Calculated properties

binary-encounter-Bethe (BEB) theory on G0W0 levels//ωB97X-D3(BJ) gives gaseous Hf(SH)4 (name: tetrakis(sulfanyl)hafnium) (remark: not checked against measurements) an electron-impact ionization rate constant (Maxwellian EEDF, T_e = 2 eV) of 7.7e-16 m³/s, an electron-impact ionization rate constant (Maxwellian EEDF, T_e = 3 eV) of 6.1e-15 m³/s, an electron-impact ionization rate constant (Maxwellian EEDF, T_e = 5 eV) of 3.7e-14 m³/s and an electron-impact ionization rate constant (Maxwellian EEDF, T_e = 10 eV) of 1.8e-13 m³/s.
PBEsol ΔSCF on r²SCAN+rVV10 geometries gives a C atom (bonded to 3 H and N; one of 3 alike) of intact adsorbed AlH3(NMe3) on pristine copper (111) substrate (coverage 1.14 per nm²) (remark: its lab check passed, but had no case like this; at best metastable, as a reacted form is lower; the hole is probably overscreened in this small cell; a charge-transfer final state, so the main line may lie higher) a C 1s binding energy (referenced to the Fermi level, calibrated to one measured line) of 287.05 eV.